Q: What does r2SCAN+rVV10 give for a neutral zirconium vacancy defect (next to 2 Ge and 2 P) in monoclinic Zr<sub>4</sub>GeP<sub>2</sub> (space group P2<sub>1</sub>/m) (28 atoms per supercell, pure elements as reference)?
A: The formation enthalpy is 3.36 eV.

Q: What does r2SCAN+D3(BJ) give for a two-dimensional structure of monoclinic SnGeSe<sub>4</sub> (space group P2/m) (layer count 1)?
A: The mean distance to the closest neighbouring atom is 2.597 Å, the geometric thickness (center to center of the outermost atoms) is 3.104 Å, the unit-cell edge length a is 3.707 Å and the unit-cell parameter b is 6.435 Å.

Task: estimate the DFT-PBEsol result for monoclinic Sc<sub>5</sub>HfN<sub>4</sub> (space group C2/m).
Answer: average volume per atom 13.7 A^3/atom

Task: estimate the DFT-HSE06 result for the monoclinic MgBe<sub>2</sub>Se<sub>3</sub> (010) surface (space group Cc) (film 5.8 angstroms in thickness).
Answer: γ<sub>surf</sub> 0.51 J/m2

Task: estimate the DFT-PBEsol result for tetragonal V<sub>4</sub>GaGe (space group P4/mmm).
Answer: density of states within about 0.4 eV of the Fermi energy 0.778 states/eV per atom

Q: What does DFT-PBEsol give for the orthorhombic BaPtNiAl<sub>5</sub> (010) surface (space group Imm2) (film 14.4 angstroms in thickness)?
A: The vacuum work function is 3.56 eV.

Q: What does DFT-HSE06 give for the (001) surface of Ba2Cu4Zn5 (space group C2/m) (18.7 Å film)?
A: The vacuum work function is 2.98 eV.

Q: What does DFT-PBEsol give for tetragonal Mn<sub>4</sub>Al<sub>3</sub> (space group I4/mmm)?
A: The softest optical mode frequency at q = 0 (negative if unstable) is 143.9 1/cm.

Task: estimate the HISS result for the monoclinic HgZn<sub>2</sub>SSe<sub>2</sub> (010) surface (space group Cm) (film 6.0 angstroms in thickness).
Answer: calculated minimum direct band gap 2.812 eV

Task: estimate the DFT-HSE06 result for the (001) surface of CoNi2 (space group Immm) (3.7 Å film).
Answer: calculated band gap 0.00 eV

Task: estimate the BEEF-vdW result for the tetragonal Fe<sub>5</sub>AlSi<sub>4</sub> (110) surface (space group P4/mmm) (film 7.8 angstroms in thickness).
Answer: vacuum work function 5.11 eV

Q: What does DFT-PBEsol give for a film with its surfaces parallel to the (010) planes of Ca<sub>3</sub>YZr<sub>2</sub>N<sub>6</sub> (film thickness ca. 10 Å, Miller–Bravais indices {11-20} in the hexagonal parent, Sr substitution at the outermost Ca positions)?
A: The density of states within about 0.2 eV of the Fermi energy is 0.576 states/eV per atom.